First-principles data

According to r2SCAN, LaBaRb<sub>2</sub>F<sub>8</sub> [I-4m2] has a shortest La–F distance of 2.44 Å, a shortest Ba–F distance of 2.67 Å and a shortest Rb–F distance of 2.83 Å. At the r2SCAN level, Hf2NbN3 [C2/m] shows a shortest Hf–N distance of 2.22 Å and a shortest Nb–N distance of 2.27 Å. At the r2SCAN level, Cu<sub>3</sub>Pd<sub>4</sub>Mn [P4/mmm] shows a shortest Pd–Cu distance of 2.59 Å and a shortest Mn–Pd distance of 2.62 Å. At the r2SCAN level, Mn<sub>2</sub>La<sub>3</sub>N<sub>6</sub> [I4/mmm] shows a shortest Mn–N distance of 1.81 Å and a shortest La–N distance of 2.53 Å. At the r2SCAN+rVV10 level, RbTl3Br8 [C2/m] shows a shortest Tl–Br distance of 2.58 Å and a shortest Rb–Br distance of 3.46 Å. At the r2SCAN level, TiNbAu [P4/nmm] shows a shortest Ti–Au distance of 2.74 Å and a NN Nb–Nb separation of 2.80 Å. According to r2SCAN, Au6ZnBi [P4/mmm] has a NN Au–Au separation of 2.84 Å, a shortest Au–Zn distance of 2.84 Å and a shortest Au–Bi distance of 2.94 Å. At the r2SCAN level, CuTaSi [Pnma] shows a shortest Cu–Si distance of 2.33 Å and a shortest Ta–Si distance of 2.64 Å. At the r2SCAN+rVV10 level, Ca<sub>2</sub>SbF [Cmce] shows a shortest Ca–F distance of 2.32 Å and a shortest Ca–Sb distance of 3.02 Å. At the r2SCAN+rVV10 level, vanadium dioxyfluoride (VO<sub>2</sub>F) [Pnma] shows a shortest V–O distance of 1.57 Å and a shortest V–F distance of 1.73 Å. According to r2SCAN, RhAu6Zn12 [R-3m] has a shortest Rh–Zn distance of 2.52 Å and a shortest Au–Zn distance of 2.59 Å. According to r2SCAN, Zn<sub>3</sub>Pd<sub>2</sub>CoHf<sub>3</sub> [P-62m] has a shortest Hf–Co distance of 2.52 Å, a shortest Hf–Pd distance of 2.71 Å and a shortest Co–Zn distance of 2.76 Å. According to r2SCAN, Pt<sub>5</sub>Rh<sub>5</sub>Co<sub>2</sub> [C2/m] has a shortest Rh–Pt distance of 2.65 Å, a shortest Co–Rh distance of 2.66 Å, a NN Pt–Pt separation of 2.67 Å, a NN Rh–Rh separation of 2.68 Å and a shortest Co–Pt distance of 2.69 Å. According to r2SCAN, IrRhNiFe [Pmm2] has a shortest Ni–Ir distance of 2.58 Å, a shortest Ni–Rh distance of 2.58 Å and a shortest Fe–Ir distance of 2.59 Å. At the r2SCAN level, PaCrPdO<sub>6</sub> [P-31c] shows a shortest Cr–O distance of 2.00 Å, a shortest Pd–O distance of 2.04 Å and a shortest Pa–O distance of 2.17 Å. At the r2SCAN level, Cr<sub>2</sub>Na<sub>3</sub>P<sub>3</sub>S<sub>12</sub> [P2<sub>1</sub>/c] shows a shortest P–S distance of 1.98 Å, a shortest Cr–S distance of 2.38 Å and a shortest Na–S distance of 2.87 Å. At the r2SCAN level, Cu<sub>10</sub>ZrSc [Pmmm] shows a NN Cu–Cu separation of 2.39 Å, a shortest Sc–Cu distance of 2.78 Å and a shortest Zr–Cu distance of 2.79 Å. At the r2SCAN level, CuMg2TeO6 [P1] shows a shortest Te–O distance of 1.89 Å, a shortest Cu–O distance of 1.94 Å and a shortest Mg–O distance of 1.99 Å. According to r2SCAN, Zr<sub>6</sub>Si<sub>2</sub>P [P-62m] has a shortest Zr–P distance of 2.65 Å and a shortest Zr–Si distance of 2.77 Å. At the r2SCAN+U level, VPuNaBr<sub>6</sub> [P-31c] shows a shortest V–Br distance of 2.67 Å, a shortest Pu–Br distance of 2.89 Å and a shortest Na–Br distance of 3.01 Å. According to r2SCAN, Co<sub>2</sub>La<sub>2</sub>Ge<sub>2</sub>C [C2/m] has a shortest Co–C distance of 1.76 Å, a shortest Co–Ge distance of 2.38 Å and a shortest La–C distance of 2.75 Å. According to r2SCAN+U, PdFeCsF<sub>6</sub> [P312] has a shortest Fe–F distance of 1.95 Å, a shortest Pd–F distance of 2.18 Å and a shortest Cs–F distance of 2.99 Å. At the r2SCAN level, Pd<sub>3</sub>YAs<sub>2</sub> [C2/m] shows a shortest Pd–As distance of 2.39 Å, a shortest Y–As distance of 3.05 Å and a shortest Y–Pd distance of 3.08 Å. At the r2SCAN level, Pd<sub>3</sub>Na<sub>4</sub>O<sub>8</sub> [R-3m] shows a shortest Pd–O distance of 2.02 Å and a shortest Na–O distance of 2.22 Å.